With r2SCAN+rVV10, we obtain for a surface Hf atom (bonded to 3 O and 3 F, and to O of the adsorbate; 2.7 Å below the adsorbate-free surface's top heavy atom) beside intact adsorbed iPrOH on amorphous HfO2 with 6.7 F per nm² (coverage 0.84 per nm²) (remark: one small patch, and a learned potential made the glass; the surface is metastable, as it has a lower form; a bond of the surface opens) a shortest bond length Hf-O of 1.97 Å, a longest bond length Hf-O of 2.04 Å, a shortest bond length Hf-F of 2.22 Å, a longest bond length Hf-F of 2.23 Å and a bond length Hf-O (to the adsorbate) of 2.19 Å. With PBEsol ΔSCF on r2SCAN+rVV10 geometries, we obtain for a surface Ru atom (bonded to 9 Ru, and to Cl and W of the adsorbate; 1.1 Å below the adsorbate-free surface's top heavy atom) beside reacted WCl6 (split into Cl4W (on O and Ru) and 2 × Cl (on Ru)) on Ru(0001), with a quarter layer of O in hcp hollows (2×2) (coverage 0.99 per nm²) (remark: its lab check passed, but had no case like this; other products may be lower) a core-level Ru 3d5/2 binding energy (from the Fermi level, calibrated to one measured line) of 279.77 eV and a core-level Ru 3d5/2 binding-energy shift (relative to the substrate's own line) of -0.22 eV. Calculations on gaseous SiF2BrI (name: bromodifluoroiodosilane) with binary-encounter-Bethe (BEB) theory on G0W0 levels//ωB97X-D3(BJ) (remark: not checked against measurements) yield a total electron-impact ionization cross section at 100 eV of 12.8 Å², a total electron-impact ionization cross section at 200 eV of 10.1 Å², a total electron-impact ionization cross section at 500 eV of 5.97 Å² and a total electron-impact ionization cross section at 1000 eV of 3.63 Å². Calculations on wz-GaN:Ca,Ti with 8.33% Ca and 8.33% Ti as percentages of all cation sites ((0001) thin film, +2% epitaxial strain, one Ga40Ca4Ti4N48 SQS supercell, lowest unconstrained path found for ferroelectric switching of 48 f.u.) with HSE06 on r2SCAN+rVV10 geometries (remark: not checked against measurements) yield a switching barrier of 76.3 meV per formula unit. Calculations on an ordered monolayer of the amine C10H6F17N (R-NH2 → RNH2*, R = 1H,1H,2H,2H-perfluorodecyl) on bare Ag(111) substrate (2.32 molecules/nm², 1 per cell) with optB88-vdW on rev-vdW-DF2 geometries (remark: not checked against measurements) yield a reaction energy per molecule (from the uncoated surface and the gas, negative if favourable) of -1.73 eV. With rev-vdW-DF2, we obtain for an ordered monolayer of the phosphonic acid C7H9O3P (R-PO(OH)2 → RPO3H* + ½ H2, R = benzyl) on bare Au(111) substrate (3.92 molecules/nm², 2 per cell) (remark: without the herringbone reconstruction) a mean number of bonds to the surface of 1.5 per molecule and a mean bond length from the molecule's O to the surface's Au of 2.30 Å. Calculations on a Ga atom (bonded to 4 O; 2.80 Å from the defect) at interstitial H (charge -1; as a hydroxyl; nearest metals Zn at 2.4 Å, Zn at 2.5 Å, Zn at 2.5 Å, Zn at 2.6 Å and Ga at 2.8 Å) in Ga-Zn-O in the amorphous phase (Ga:Zn at. ratio 1:5) with r²SCAN (remark: such values missed their lab check; a learned potential made the glass; metals trap two of the electrons, and in HSE06 such forms are almost never as stable as charge +1; includes a lasting rearrangement of the glass) yield a quadrupole coupling C_Q of ⁷¹Ga of -14.0 MHz and a field-gradient asymmetry η of 0.40. Calculations on a shorted SrRuO3(001)/PbTiO3(001)/SrRuO3(001) MFM stack (tetragonal P4mm ferroelectric, SrO electrode termination) (17 cation planes thick, ending in TiO2, cubic perovskite SrRuO3 strained to fit the film, abrupt single-domain model, with Nb in place of all the outermost cations at its top interface, polarized away from the top interface, reached by spontaneous reversal from the opposite polarity, at the interface that the polarization points away from) with r2SCAN+rVV10 (remark: not checked against measurements; the film reconstructed here) yield an areal density of contacts from the film's Nb to the electrode's O of 6.6 per nm², a shortest length of contacts from the film's Nb to the electrode's O of 2.04 Å, a mean length of contacts from the film's Nb to the electrode's O of 2.04 Å, an areal density of contacts from the film's O to the electrode's Sr of 26.6 per nm², a shortest length of contacts from the film's O to the electrode's Sr of 2.82 Å and a mean length of contacts from the film's O to the electrode's Sr of 2.82 Å. With rev-vdW-DF2//r2SCAN+rVV10, we obtain for the removal of one surface atom as CF(g) on diamond(111), with one H on each top C atom, after adsorbing 1.1 HF per nm² (0.88 nm² cell) (remark: not checked against measurements; a rebuilt layer, which a real surface needn't reach; an upper bound; this coverage is unstable against its neighbours, or a lower structure was missed) a removal energy (at the easiest site found, with any ligands taken from the surface) of 8.92 eV. With r2SCAN+rVV10, we obtain for a surface Ga atom (bonded to 3 O, and to Cl of the adsorbate; 0.1 Å below the adsorbate-free surface's top heavy atom; one of 4 alike) beside reacted Si2Cl6 (split into Cl4Si2 (on O) and 2 × Cl (on Ga)) on beta-Ga2O3 (010) (clean surface) (coverage 0.73 × 10¹⁴ cm⁻²) (remark: the surface is metastable, as it has a lower form; other products may be lower) a shortest bond length Ga-O of 1.76 Å, a longest bond length Ga-O of 1.89 Å and a bond length Ga-Cl (to the adsorbate) of 2.35 Å. Calculations on Mn_Sn in tetragonal rutile SnO2 (overall spin moment 3 μB when the defect charge is 0, 4 μB when it is -1) with HISS + one-dimensional multiphonon theory with HSE06 coupling (remark: the carrier changes its orbital on the way; other routes probably dominate; such values missed their lab check badly, and real capture can be far faster) yield a direct multiphonon capture cross-section at 300 K (hole capture at charge -1) of 1.6e-22 cm². With r2SCAN ΔSCF on r2SCAN+rVV10 geometries, we obtain for a surface Zr atom (bonded to 6 O, and to O of the adsorbate; 1.3 Å below the adsorbate-free surface's top heavy atom) beside intact adsorbed AlMe2(OiPr) on bare monoclinic-phase ZrO2 (-111) substrate (coverage 0.75 × 10¹⁴ cm⁻²) (remark: its lab check passed, but had no case like this; less sure for a transition metal in a compound) a core-level Zr 3d5/2 binding-energy shift (relative to the substrate's own line) of 0.06 eV, an initial-state part of the Zr 3d5/2 shift (relative to the substrate's own line) of -0.01 eV and a final-state (screening) part of the Zr 3d5/2 shift (relative to the substrate's own line) of 0.07 eV. With BEEF-vdW on rev-vdW-DF2 geometries, we obtain for an ordered monolayer of the alkyne C6H10 (R-C≡CH → RCC* + ½ H2, R = butyl) on bare Al(111) (3.63 molecules per nm², 1 per cell) (remark: not checked against measurements; a thicker slab binds a little more weakly) a reaction energy per molecule (from the uncoated surface and the gas, negative if favourable) of -0.62 eV. With transition-state theory with Eckart tunneling on PW6B95-D3(BJ)//ωB97X-D3(BJ), we obtain for the gas-phase conversion of RuO(NH2)F3 to RuO(NH2)2F2 via protonolysis by NH3 with release of HF (remark: the same calculation in ωB97M-V missed its lab check on rates; overstated, as the saddle lies below the reactants) a log10 of the rate constant in cm³ molecule⁻¹ s⁻¹ (100 °C, high-pressure limit) of -12.2, a log10 of the rate constant in cm³ molecule⁻¹ s⁻¹ (200 °C, high-pressure limit) of -12.6, a log10 of the rate constant in cm³ molecule⁻¹ s⁻¹ (300 °C, high-pressure limit) of -12.8 and a log10 of the rate constant in cm³ molecule⁻¹ s⁻¹ (400 °C, high-pressure limit) of -12.9. Calculations on a Cl atom (bonded to Ti of the surface; one of 2 alike) of reacted SiCl2 (split into Si (on Si and Ti) and 2 × Cl (on Ti)) on bare C54-TiSi2(001) (coverage 0.64 per nm²) with PBEsol ΔSCF on r2SCAN+rVV10 geometries (remark: its lab check passed, but had no case like this; the thin slab distorts; the surface is metastable, as it has a lower form; other products may be lower) yield a core-level Cl 2p3/2 binding energy (from the Fermi level, calibrated to one measured line) of 198.04 eV. Calculations on the Mn_Ga–N_i complex in wurtzite GaN (Cs geometry, charge q = -1) with r²SCAN yield a bond length N-N (at the defect) of 1.425 Å and a net spin moment of 4 μB. With HSE06 on r2SCAN geometries, we obtain for a Ga atom (bonded to 5 O at 1.88 to 1.98 Å) in amorphous In-Ga-Zn oxide (In:Ga:Zn = 1:4:1) (defect-free, quenched sample 3) (remark: such values missed their lab check; a learned potential made the glass) a quadrupole coupling C_Q of ⁷¹Ga of -11.2 MHz. Calculations on a V_O–H pair near the amorphous Al2O3/β-Ga2O3(-201) heterointerface (5.0 Å into the a-Al2O3 from interface 1) with HISS (remark: one site in one model; a lower structure may be missing; the passivant doesn't stay bonded at the defect; not checked against measurements) yield a binding energy (positive if bound) relative to a free H atom (Fermi level at the VBM of β-Ga2O3) of 5.87 eV and a binding energy (positive if bound) relative to a free H atom (Fermi level at mid-gap of β-Ga2O3) of 3.20 eV. With RPBE on rescaled r2SCAN geometries, we obtain for an unsupported (110) film with a thickness of 3.99 nm, made of Nb [Im-3m] (17-atomic-layer film with current flowing along [001] at 300 K) (remark: not checked against measurements; a lower magnetic state may have been missed) a ballistic conductance per width of 88.0 G₀/nm, a ballistic conductance per cross-sectional area of 1.70 ×10¹⁵ S/m², a ratio to the bulk's ballistic conductance per area of 0.897 and a ratio to the bulk's conductivity (at the same constant relaxation time) of 0.831. Calculations on SiH4* on Si-terminated Mo3Si(110) precovered with 8.9 Si*/nm² (surface cell area 1.35 nm²) with r2SCAN+rVV10//rev-vdW-DF2 (remark: the same calculation in rev-vdW-DF2 missed its lab check on clean surfaces) yield an adsorption energy (negative if bound) of -0.27 eV. With r²SCAN, we obtain for an O atom (bonded to 2 In, 1 Ga and 2 Zn at 1.97 to 2.62 Å) in amorphous In-Ga-Zn oxide (In:Ga:Zn = 3:2:1) (defect-free, quenched sample 6) (remark: such values missed their lab check; a learned potential made the glass) a quadrupole coupling C_Q of ¹⁷O of 2.74 MHz and a field-gradient asymmetry η of 0.33. Calculations on an O atom (bonded to 1 In and 2 Zn; 3.54 Å from the defect) at an O vacancy with one H 3.0 Å away (charge -1; as H on metal; the missing O was bonded to 2 In and 1 Zn; the metals nearest to the vacant site are In at 1.4 Å, In at 2.4 Å, Zn at 2.6 Å, Ga at 3.1 Å and In at 3.7 Å) in amorphous InGaZnO4 of low density (4.75 g/cm³) with r²SCAN (remark: such values missed their lab check; a learned potential made the glass; metals trap two of the electrons, and in HSE06 such forms are almost never as stable as charge +1) yield a quadrupole coupling C_Q of ¹⁷O of -4.55 MHz and a field-gradient asymmetry η of 0.74. Calculations on Re/1T-TiS2 monolayer with one upper-face S monovacancy (one Re atom, no substrate) (at the first-order saddle point of the penetration path) with r2SCAN+rVV10 yield a deformation energy of the sheet of 4.00 eV. Calculations on Al(CH3)* + H* → Al* + CH4* on the Al-terminated Ni2Al3(10-11) surface with rev-vdW-DF2 yield a Al-C distance in the transition state (breaking bond) of 2.22 Å, a C-H distance in the transition state (forming bond) of 1.50 Å, a magnitude of the transition state's imaginary frequency (rigid slab) of 1391 cm-1, a net Bader charge on the adsorbate in the transition state of -0.31 e and a zero-point correction to the forward barrier of -0.04 eV.